DFT results

Crystal; Space group; Method; Remark; Mixing energy relative to Cu2SiS3 and Cu2GeS3 in the Cc structure [meV per atom]
Cu4SiGeS6; P1; DFT (LDA); doubtful: it includes the strain energy of another functional's geometry; -0.102